DFT results

Crystal  System  Method  Remark  Result
gas-phase reaction Ru(dmbd)(CO)2 + C6H5OH → RuH(OC6H5)(dmbd)(CO)2  second reactant: a molecular model of a phenolic hydroxyl; surface modeled: an oxidised carbon mask, or a resist; dmbd: 2,3-dimethylbutadiene  ωB97M-V//ωB97X-D3(BJ) (ωB97X-V for some structures)  not checked against measurements  ΔH$_{rxn}$ at 298 K -11.1 kJ/mol; Δ$_r$G(100 °C, 1 bar) 55.8 kJ/mol; Δ$_r$G(200 °C, 1 bar) 74.9 kJ/mol; Δ$_r$G(300 °C, 1 bar) 93.9 kJ/mol; Δ$_r$G(400 °C, 1 bar) 112.8 kJ/mol
gas-phase reaction cyclo[CH(SiH3)CHCHCHCH] → Cp + SiH3  -  ωB97M(2)//PBE0-D3(BJ)  -  enthalpy of reaction at 298 K 304.5 kJ/mol
gas-phase reaction Al(CH3CH(CH2)CH3)2(MeCp) → Al(CH3CH(CH2)CH3)(MeCp) + CH3CH(CH2)CH3  -  r2SCAN-D4//PBE0-D3(BJ)  not checked against measurements  enthalpy of reaction at 298 K 278.9 kJ/mol
gas-phase reaction SnBr4 + NH3 → SnBr3(NH2) + HBr  -  PBE0-D3(BJ)  not checked against measurements  enthalpy of reaction at 298 K 89.7 kJ/mol; entropy of reaction at 298 K and 1 bar 28 J/(mol K)
gas-phase ligand exchange Al(CH3CH(CH3)O)(CH3)2 + BH3 → AlH(CH3CH(CH3)O)(CH3) + BH2CH3  -  PW6B95-D3(BJ)//ωB97X-D3(BJ)  not checked against measurements  ΔH$_{rxn}$ at 298 K -13.3 kJ/mol
gas-phase reaction MoF6 + Si(OH)(NH2)3 → Mo(OSi(NH2)3)F5 + HF  second reactant: a molecular model of a silanol on nitride; surface modeled: silicon nitride  ωB97M-V//ωB97X-D3(BJ)  not checked against measurements  ΔH$_{rxn}$ at 298 K -39.5 kJ/mol; Δ$_r$G(100 °C, 1 bar) -30.0 kJ/mol; Δ$_r$G(200 °C, 1 bar) -26.7 kJ/mol; Δ$_r$G(300 °C, 1 bar) -23.4 kJ/mol; Δ$_r$G(400 °C, 1 bar) -20.0 kJ/mol
gas-phase reaction Ta(NEtMe)5 + H2S → Ta(NEtMe)4(SH) + HNEtMe  -  PBE0-D3(BJ)  not checked against measurements  enthalpy of reaction at 298 K -46.1 kJ/mol; entropy of reaction at 298 K and 1 bar 44 J/(mol K)
gas-phase reaction TiCl3(OEt) → TiHCl3 + MeCHO  -  CCSD(T)//PBE0-D3(BJ)  not checked against measurements  enthalpy of reaction at 298 K 258.8 kJ/mol
gas-phase reaction AlHF2 → AlF2 + H  -  ωB97M-V//PBE0-D3(BJ)  not checked against measurements  enthalpy of reaction at 298 K 365.7 kJ/mol
gas-phase reaction Ge(OMe)4 + H2O → Ge(OH)(OMe)3 + MeOH  -  r2SCAN-D4//PBE0-D3(BJ)  not checked against measurements  enthalpy of reaction at 298 K 1.1 kJ/mol
gas-phase reaction PH3 + H2O → PH2(OH) + H2  -  PBE0-D3(BJ)  not checked against measurements  enthalpy of reaction at 298 K 37.0 kJ/mol; entropy of reaction at 298 K and 1 bar -17 J/(mol K)
the gas-phase reaction GaMe2(NEtMe) → GaHMe2 + MeN=CHMe  -  ωB97M-V//PBE0-D3(BJ)  not checked against measurements  enthalpy of reaction at 298 K 121.2 kJ/mol; ΔG (298 K, 1 bar) 71 kJ/mol; ΔG (500 K, 1 bar) 36 kJ/mol; ΔG (700 K, 1 bar) 0.0 kJ/mol